{"formula": "C dangling bond with three Si back bonds near the interface of SiO2 on 4H-SiC{0001} polar faces", "case": "0.8 Å into the 4H-SiC from interface 2, the C face, (000-1), of 4H-SiC against SiO2, total charge +1, reaction: among the atoms of C-H + H in a bond of the channel, a step that breaks C-H and Si-H and forms C-H and C-Si", "xc": "r2SCAN meta-GGA", "remark": "one path at one site in one model; a more direct path may be much lower; the same calculation in HSE06 missed its lab check", "transition-state total energy relative to the neutral dangling bond plus H2 in the gas phase plus a hole at the 4H-SiC valence-band top [eV]": -0.65}